With r2SCAN meta-GGA, we obtain for interstitial B at the Σ5 (210)[001] symmetric tilt grain boundary in L12 Al3Sc (2.68 solute atoms per nm²) (remark: the solute changed the boundary's structure) a closest B-Al approach of 2.21 Å, a closest B-Sc approach of 2.52 Å and a grain boundary expansion relative to the clean boundary, measured along the boundary normal of 0.04 Å.